First-principles data

Cs2HfTe3(111) surface [Cmcm] by r2SCAN meta-GGA → surface energy 0.2 J/m²
Rh2TeO6 [Pnnm] by r2SCAN+U → volume 11 Å³ per atom
Cs2InBr5 [Pnma] by r2SCAN+rVV10 → volume 36 Å³ per atom
La5IrSe4 [I4/mmm] by r2SCAN, with independent particles → film's extinction coefficient k at 365 nm 1.14, film's refractive index n at 365 nm 2.54
YPt5Al2(114) surface [I4/mmm] by r2SCAN meta-GGA → surface energy 1.6 J/m²
Lu2Pd3Ga [P-3m1] by r2SCAN meta-GGA → density 11.27 g/cm³, energy above competing phases 90 meV/atom, cohesive energy 4.82 eV/atom, states at Fermi level 0.51 per eV per atom
monoclinic dinitrogen tetroxide(010) surface by r2SCAN+rVV10 → surface energy 0.2 J/m²
Mn2Cr3O12 [P21/c] by r2SCAN meta-GGA → largest atomic moment 3.08 μB, magnetisation 0.00 T, lead of parallel spins over the best other order -11 meV per magnetic atom
NaCuSn2 [Cmcm] by the Boltzmann equation for a metal (r2SCAN, scaled by Ziman's formula, with PBEsol's spin-orbit correction) → phonon-limited resistivity at 77 K by Ziman's formula 5.22 μΩ cm
orthorhombic tungsten phosphide by the Boltzmann equation for a metal (on r2SCAN's electron-phonon coupling, with PBEsol's spin-orbit correction) → mean free path of electrons at 300 K in r2SCAN, with any correction for spin-orbit coupling 4.3 nm, phonon-limited resistivity at 300 K in r2SCAN, with any correction for spin-orbit coupling 43.93 μΩ cm, resistivity at 300 K of a square wire 8 nm wide in r2SCAN, with any correction for spin-orbit coupling 45.9 μΩ cm, Drude lifetime of the electrons at 300 K 8.9 fs, ratio of the highest to the lowest resistivity by direction in r2SCAN, with any correction for spin-orbit coupling 2.46, phonon-limited resistivity at 300 K along the best direction in r2SCAN, with any correction for spin-orbit coupling 32.74 μΩ cm
FeVMoO7 [P-1] by r2SCAN+U+rVV10 → shear modulus 24 GPa, Young's modulus 61 GPa
Co2ZnSi(102) surface [P4/mmm], no spin by DFT (PBEsol) → surface energy 2.0 J/m²